Calculated properties

## trigonal ZnCo7O8 (P3m1)
r²SCAN+U results
V/N: 12 Å³/atom